First-principles data

According to r2SCAN ΔSCF on HSE06+D3(BJ) geometries, a Mo atom (bonded to 1 F at 2.20 Å and 5 S at 2.37 to 2.39 Å; bonded to the added F; 3.1 Å into the monolayer MoS2 from the other interface) at an S vacancy with added 2 F (charge 0; 0.8 Å into the monolayer MoS2 from the interface) in a stack of amorphous SiO2 on monolayer MoS2 (remark: atoms' shifts narrowly missed their lab check; one small model of the interface) has a Mo 3d CLS referenced to the mean line inside the monolayer MoS2 without the defect of 0.39 eV.

According to r2SCAN ΔSCF, a Mo atom (bonded to 1 H at 1.85 Å and 10 Mo at 2.62 to 3.16 Å; bonded to the added H; 2.0 Å into the electrode from the electrode's outer plane) at interstitial H (3.3 Å into the electrode from the electrode's outer plane) in a stack of sandwich of non-crystalline Al2O3 between molybdenum (110) slabs enriched in oxygen by 6.2 atoms per nm² (remark: atoms' shifts narrowly missed their lab check; one small model of the interface; the stack has a lower, rebuilt form) has a Mo 3d core-level shift (CLS) referenced to the same atom in the defect-free cell of -0.05 eV.